Simulation summary

crystal, system, theory, remark, In_Rh–V_Rh pair migration barrier along [-101] [eV], In_Rh–V_Rh pair migration barrier along [1-21] [eV]
diffusive transport of indium along the Rh(111)/TiN(111) coincidence interface (TiN terminated by Ti), "surface cell ratio 16:13, misorientation 13.9°, ε1 = -0.4% and ε2 = -0.4% in TiN", DFT (PBEsol), "the same calculation in r2SCAN missed its lab check; an idealized interface; metastable, as the host can rebuild around the defect", 2.09, 2.09